[HSE06] 4H-silicon carbide (P6_3mc, hexagonal), missing Si atom adjacent to substitutional Cl on the C site (VSi–ClC), 4H polytype, charge +1, spin 1, on the hexagonal site of Si and the quasi-cubic site of C, about Cs symmetry, nucleus: Si with 4 C at 1.83 to 1.91 Å, 1.83 Å from the atom with the most spin, mean of 2 alike (remark: the isotropic part lacks core polarization): isotropic ²⁹Si hyperfine coupling a = 13.8 MHz, axial ²⁹Si hyperfine coupling b (A∥ = a + 2b) = -0.11 MHz
[HSE06] beta-silicon nitride (P6_3/m, hexagonal), Ta in an interstitial position (Ta_i), charge -2, spin 1/2, about C1 symmetry, nucleus: Si with 4 N at 1.80 to 1.95 Å and 1 Ta at 2.46 Å, 2.46 Å from the atom with the most spin (remark: a lower, rearranged state exists; the isotropic part lacks core polarization): isotropic ²⁹Si hyperfine coupling a = 31.8 MHz, axial ²⁹Si hyperfine coupling b (A∥ = a + 2b) = 1.23 MHz
[DD-PBE0 on HSE06 geometries] diamond cubic silicon, Mo in an interstitial position (Mo_i), charge +1, spin 1/2, about C3v symmetry, nucleus: Si with 4 Si at 2.35 to 2.36 Å, 4.52 Å from the atom with the most spin, mean of 3 alike (remark: sensitive to the k-mesh; the isotropic part lacks core polarization): isotropic ²⁹Si hyperfine coupling a = -6.01 MHz, axial ²⁹Si hyperfine coupling b (A∥ = a + 2b) = -0.36 MHz
[PBEsol on HSE06 geometries] low quartz (silicon dioxide), Li in an interstitial position adjacent to a missing Si atom (Li_i–V_Si), charge -2, spin 1/2, about C1 symmetry, nucleus: Si with 4 O at 1.59 to 1.65 Å, 3.59 Å from the atom with the most spin (remark: HSE06, which gave the structure, may spread the hole too far; the isotropic part lacks core polarization): isotropic ²⁹Si hyperfine coupling a = 1.17 MHz, axial ²⁹Si hyperfine coupling b (A∥ = a + 2b) = -3.61 MHz